DFT results

## 2H-WSe2 [P63/mmc], O on Se's site next to a vacancy of W, 2H polytype, at the measured lattice, charge 0, Cs symmetry, local vibrational mode: the 4th highest of 4, mostly of atoms other than the defect's O, in a phonon gap
r2SCAN results
remark: its lab check passed, but had no case like this; the ground state's spin is unsure
wave number within the harmonic approximation: 153 1/cm

## rutile stannic oxide, Al_Sn–F_O pair, charge 0, atom: Al with 5 O at 1.83 to 1.93 Å and 1 F at 2.25 Å, part of the defect
PBEsol ΔSCF on r2SCAN geometries results
remark: such values missed their lab check, which had only other elements
Al 2p XPS chemical shift vs. Al on the Sn site (q = -1): 0.45 eV

## ruthenium aluminide [Pm-3m, No. 221], under (123)[11-1] shear, all other stress components relaxed
r2SCAN results
remark: run without spin, though a magnetic state lies lower at the highest stress
ε⊥ (normal to the slip plane) at shear strain γ = 1.4%: -0.1 %
ε⊥ (normal to the slip plane) at shear strain γ = 3.5%: -0.2 %
ε⊥ (normal to the slip plane) at shear strain γ = 7%: -0.1 %
ε⊥ (normal to the slip plane) at shear strain γ = 10.5%: 0.2 %
ε⊥ (normal to the slip plane) at shear strain γ = 14%: 0.8 %
ε⊥ (normal to the slip plane) at shear strain γ = 17.5%: 1.7 %

## pseudomorphic Ti film on Nb(110)
r2SCAN+rVV10 results
lower principal misfit strain (positive if stretched) (against its own hcp (0001)): -8.2 %
higher principal misfit strain (positive if stretched) (against its own hcp (0001)): 12.5 %
film strain from lattice misfit, bcc (110) at the same volume per atom as the unstrained state (positive for tension): 1.3 %

## Pca2₁ HfO2 with 3.12% Te on the cation sites, mechanically free, single SQS configuration Hf31TeO64, uniform polarization flip, spacer layers turn polar and polar layers turn into spacers
r2SCAN results
remark: not checked against measurements
transition-state energy for polarization switching, relative to the initial polar state: 61.2 meV per formula unit
energy difference between the reversed and initial states at fixed dopant positions: 0.0 meV per formula unit
half the switched polarization along c: 49.9 μC cm⁻²

## the gas-phase ion-pair formation e⁻ + BH(OH)2 → B(OH)2⁺ + H⁻ + e⁻
PBE0-D3(BJ)//ωB97X-D3(BJ) results
remark: not checked against measurements
thermochemical threshold at 0 K: 10.60 eV

## Ga-Zn-O in the amorphous phase (Ga:Zn at. ratio 5:1), Ga atom (bonded to 5 O; 3.90 Å from the defect) at interstitial H (charge -1; as H on metal; nearest metals Ga at 1.5 Å, Ga at 1.8 Å, Ga at 3.0 Å, Ga at 3.1 Å and Ga at 3.2 Å)
r2SCAN results
remark: not checked against measurements; a learned potential made the glass; usually not the lowest form at this charge; without the cell's charged background, about 0.2 eV higher per unit of positive charge; with the core hole its sign may differ
Ga 1s binding energy shift in the initial-state approximation, relative to the Ga mean in the pristine film: -0.44 eV
Ga 1s BE shift (initial state only, same atom, defective minus pristine): -0.50 eV

## Cl2 adsorbed on β-Si3N4(0001) with 6.0 F and 6.0 NH per nm², coverage 0.67 per nm², intact
r2SCAN+rVV10 results
remark: not checked against measurements
binding energy to the surface (negative if bound): -0.34 eV

## CH4* → CH3* + H* step on an Mo(110) surface pre-dosed with 7.1 CH3 per nm², 1.12 nm² of surface per periodic cell
optB88-vdW//rev-vdW-DF2 results
remark: the same calculation in rev-vdW-DF2 missed its lab check on clean surfaces' barriers; the layer rearranges into a higher form than its reference, and a lower one may exist
forward activation barrier from the adsorbed reactant: 1.17 eV
reverse barrier height, Eb,rev, from products at infinite separation on the surface: 1.05 eV
transition-state energy relative to the gas-phase reactant: 1.09 eV
ETS(covered) − ETS(clean), both relative to the gas phase: 0.45 eV

## C [Fd-3m], Na on C's site, in its lowest form at each charge
HSE06 results
remark: the spin is unsure; a doubtful electronic state
Fermi level above EV at which the stable charge state changes between +1 and 0, for a hydrostatic volume change of -1.5%: 1.483 eV
Fermi level above EV at which the stable charge state changes between +1 and 0, for a hydrostatic volume change of +1.5%: 1.490 eV
(+1/0) transition level above the valence band maximum under -2% biaxial (001) in-plane strain, for the lowest-energy orientation: 1.368 eV
(+1/0) transition level above the valence band maximum under +2% biaxial (001) in-plane strain, for the lowest-energy orientation: 1.234 eV
defect level E(+1/0) − Ev in the most stable orientation, uniaxially stressed along [110] to -1% strain: 1.427 eV
defect level E(+1/0) − Ev in the most stable orientation, uniaxially stressed along [110] to +1% strain: 1.413 eV

## bare bixbyite In2O3(111), top In atom (originally bonded to 5 O) carrying 3 Cl and 1 DME (the surface has 3 H on its O atoms; DME = 1,2-dimethoxyethane), 1.78 nm² cell
r2SCAN+rVV10 results
remark: a state may be metastable
Bader partial charge on the indium atom: 1.85 e
total Bader charge of the ligands: -1.80 e
In atom outward displacement: 2.64 Å
shortest bond length between the In atom and the surface: 2.14 Å
no. of In-surface bonds left: 1

## step in which adsorbed H2O and adsorbed Cl react to give adsorbed HCl and adsorbed OH on Al/Ni-terminated NiAl(110)
harmonic transition-state theory on optB88-vdW//rev-vdW-DF2 results
remark: the same calculation in rev-vdW-DF2 missed its lab check on barriers
lg(k_rev/s⁻¹) at 300 °C, site-normalised, unit coverages: 11.2

## amorphous Al2O3 with 7.2 OH/nm², reaction MoCl5 → MoCl4* + Cl* at a full inhibitor layer of hexafluoroacetylacetone (enol) (bound by Hhfac + OH* → C5HO2F6* + H2O; 2.7 per nm²), cell footprint 1.11 nm²
HSE06-D3(BJ)//r2SCAN+rVV10 results
remark: not checked against measurements; an unconfirmed saddle; one patch of a glass that a learned potential made; the slab has a lower form
ETS − E(separated reactants): 1.61 eV
activation energy Ea referenced to the adsorbed state: 2.07 eV
inhibitor-induced shift in transition-state energy (inhibited minus uninhibited surface, each at its best site): 3.57 eV

## B-substituted wurtzite GaN (8.33% cation-site substitution), (0001) film, +3% biaxial strain, one Ga44B4N48 SQS
r2SCAN+rVV10 results
mean Bader charge on Ga atoms: 1.65 e
mean Bader charge on B atoms: 2.17 e
mean Bader charge on N atoms: -1.69 e

## reaction Ru(C2H5)Cp(CO)2* → Ru(cyclo[CCHCHCHCH])(C2H5)(CO)2* + H* on Ru(0001)
rev-vdW-DF2 results
remark: this method puts whole depositions too far uphill; a ligand is bound by another atom than usual
surface reaction energy ΔE, each adsorbate in its own cell: -1.62 eV

## gallium(III) arsenide [F-43m, No. 216], compression ∥ [100], all other σij = 0
r2SCAN results
change in volume when compressed to 12% strain: -4.0 %
change in volume when compressed to 14% strain: -4.7 %
change in volume when compressed to 16% strain: -5.3 %
change in volume when compressed to 18% strain: -5.9 %
change in volume when compressed to 20% strain: -6.6 %
change in volume when compressed to 22% strain: -7.2 %

## Rh(PF3)2* → Rh(PF3)* + PF3* on Si-terminated RhSi(011) (MnP-type, b < a < c)
RPBE//rev-vdW-DF2 results
remark: this method puts whole depositions too far uphill
surface reaction energy ΔE, each adsorbate in its own cell: 0.50 eV

## (11-20)-oriented 180° domain wall in ZnS with the wurtzite structure, armchair-type inversion domain boundary (IDB)
r2SCAN+rVV10 results
remark: not checked against measurements; small changes of the gap are unreliable
calculated electronic band gap (of a single domain, on the supercell's k-mesh): 2.78 eV
calculated electronic band gap (with the walls, on the supercell's k-mesh): 2.82 eV
VBM shift relative to a single domain: 0.00 eV
conduction-band edge shift relative to a single domain: 0.04 eV

## wet-chemical oxidation of SiGe by aqueous peracetic acid as modeled at the Si-H bond of the SiH2(GeH3)-H cluster, reactants plus 3 explicit H2O, etchant conc. 1 M, multistep oxidative route
PBE0-D3(BJ)/SMD//B3LYP-D4 results
remark: this method missed its lab check; in ωB97M-V/SMD it lies below a neighboring minimum, so is no barrier from that side
G_rel of the 1st TS (Si–O formation with 2-fold H transfer, 25 °C, separated reactants as reference): 78.6 kJ/mol

## gas-phase reaction BH2(OEt) → BH(OEt) + H
PBE0-D3(BJ) results
B-H bond distance to the departing ligand in the reactant complex: 1.203 Å
total Wiberg-Mayer bond order to the dissociating ligand: 0.97
relaxed force constant of the bond that breaks: 356 N/m
total Bader charge of the departing ligand in the reactant complex: -0.64 e
vertical electronic dissociation energy (unrelaxed fragments): 442 kJ/mol

## gaseous Rh(C5Me5)⁺, doublet, cation of: (pentamethylcyclopentadienyl)rhodium
ωB97X-D3(BJ) results
ZPVE: 6.062 eV

## amorphous InGaZnO4 of low density (5.24 g/cm³), In atom (with a share of the trapped electrons; neighbours O at 2.12, 2.20, 2.30 and 2.44 Å; nearest metal Zn at 2.60 Å; 1.69 Å from the defect) at an O vacancy (charge 0; the missing O was bonded to 1 In, 1 Ga and 1 Zn; nearest metals Zn at 1.7 Å, In at 1.7 Å, Ga at 2.8 Å, In at 3.1 Å and Ga at 3.3 Å)
r2SCAN results
remark: such values missed their lab check, which had only other elements; a learned potential made the glass; the sign means little, as η is near 1
nuclear quadrupole interaction constant C_Q(¹¹⁵In): 287 MHz
EFG asymmetry parameter η: 0.89

## acid hydrolysis of the Si–N bond in the silicon nitride cluster model Si(OH)2F-NHSiH3 by H3O⁺ in aqueous solution, extra explicit waters: 3, etchant: 1 M, mechanism: associative
LC-ωPBE-D3(BJ)/SMD//B3LYP-D4 results
remark: this method missed its lab check
Gibbs free energy of the reactant complex relative to the separated reactants at 25 °C: 36.8 kJ/mol
Gibbs energy of activation Δ‡G for TS1 measured from the isolated reactants (formation of the Si-O bond, 25 °C): 53.4 kJ/mol
relative Gibbs energy of intermediate 1 (adduct, 25 °C, separated reactants = 0): 23.4 kJ/mol
ΔG(separated reactants → TS2) at 25 °C (H transfer): 18.3 kJ/mol
ΔG(IM2) relative to isolated reactants (adduct, T = 25 °C): 13.1 kJ/mol
Gibbs free energy of TS3 (Si-N bond cleavage) relative to the separated reactants at 25 °C: 36.5 kJ/mol

## substitutional N on a threefold-coordinated Si site with three C neighbors near the 4H-SiC/SiO2 interface (polar faces), 0.8 Å deep in 4H-SiC, interface 1, Si-face (0001) 4H-SiC/SiO2
HSE06 results
remark: one site in one model
net spin moment, q = 0: 0.00 μB
nearest-neighbor distance of the N atom, to C, charge state 0: 1.574 Å
IAO-based partial atomic charge on N at total charge 0: -0.27 e